Simulation summary

Q: What does PET-MAD-S 1.6 (machine-learned potential) give for a zinc atom occupying an aluminum lattice site (Zn_Al) in MgCu6Al [P-6m2, hexagonal] (1 of 6 replaced)?
A: The substitutional energy is 0.62 eV.

Task: estimate the HSE06 result for a sulfur atom occupying an oxygen lattice site (S_O) (site 2 of 2) in LiLa2AuO2Te2 [P-4m2, tetragonal] (1 of 8 replaced).
Answer: substitutional energy 3.58 eV

Task: estimate the r2SCAN+D4 result for P substituting for S (next to 1 Cd and 3 Mg) in Mg2Cd3S3Se2 [Cm] (1 in 9) (remark: doubtful: it includes the strain energy of another functional's geometry).
Answer: substitutional energy 3.33 eV

Task: estimate the r2SCAN+SOC result for W substituting for Zr in ZrNi2Al5 [I4/mmm] (1 in 5).
Answer: substitutional energy 2.17 eV

Q: What does r2SCAN+rVV10 give for Sn substituting for In in CrPt6In [P4/mmm] (1 in 4) (remark: doubtful: it includes the strain energy of another functional's geometry)?
A: The substitutional energy is 0.20 eV.

Task: estimate the PBEsol result for a cadmium atom occupying a manganese lattice site (Cd_Mn) (site 2 of 2) in Mn3CuAl4 [P4/mmm, tetragonal] (1 of 12 replaced).
Answer: substitutional energy 1.48 eV

Q: What does WC give for a fluorine atom occupying an oxygen lattice site (F_O) (next to 3 Hf) in PbHfO3 [P-1, triclinic] (1 of 18 replaced) (remark: doubtful: it includes the strain energy of another functional's geometry)?
A: The substitutional energy is 0.94 eV.

Q: What does r2SCAN+D3(BJ)-ATM give for a tin atom occupying a scandium lattice site (Sn_Sc) in wolframite-type ScTaO4 [P2/c, monoclinic] (1 of 4 replaced)?
A: The substitutional energy is 7.02 eV.